[HSE06 on r²SCAN geometries] amorphous In-Ga-Zn oxide (In:Ga:Zn = 2:1:1), O atom (bonded to 2 In and 2 Zn; 2.86 Å from the defect) at an O vacancy holding two H (charge +2; as one H on metal and a hydroxyl; the missing O was bonded to 1 In, 1 Ga and 2 Zn; nearest metals In at 1.8 Å, Zn at 2.0 Å, Zn at 2.2 Å, Ga at 2.4 Å and Zn at 3.6 Å) (remark: such values missed their lab check; a learned potential made the glass): ¹⁷O quadrupole coupling constant (C_Q) = 2.64 MHz
[LAK on r²SCAN geometries] amorphous multicomponent oxide with In, Ga and Zn cations in a mole ratio of 3:1:2, O atom (bonded to 4 In; 3.50 Å from the defect) at an O vacancy (charge +2; the missing O was bonded to 3 In; nearest metals In at 2.1 Å, In at 2.2 Å, In at 2.6 Å, In at 2.7 Å and Zn at 3.6 Å) (remark: such values missed their lab check; a learned potential made the glass): ¹⁷O quadrupole coupling constant (C_Q) = -2.27 MHz
[LAK on r²SCAN geometries] amorphous multicomponent oxide with In, Ga and Zn cations in a mole ratio of 4:2:3, O atom (bonded to 2 In and 2 Zn; 3.93 Å from the defect) at interstitial H (charge -1; as a hydroxyl; nearest metals Ga at 2.2 Å, Zn at 2.2 Å, Ga at 2.5 Å, Zn at 2.6 Å and In at 3.1 Å) (remark: such values missed their lab check; a learned potential made the glass; metals trap two of the electrons, and in HSE06 such forms are almost never as stable as charge +1; includes a lasting rearrangement of the glass): ¹⁷O quadrupole coupling constant (C_Q) = 2.64 MHz
[LAK on r²SCAN geometries] InGaZnO4 in the amorphous phase, O atom (bonded to 1 In, 1 Ga and 1 Zn; 2.59 Å from the defect) at an O vacancy (charge +2; the missing O was bonded to 1 Ga and 2 Zn; nearest metals Zn at 1.9 Å, Ga at 2.1 Å, Zn at 2.6 Å, Zn at 2.8 Å and Zn at 3.3 Å) (remark: such values missed their lab check; a learned potential made the glass): ¹⁷O quadrupole coupling constant (C_Q) = 3.67 MHz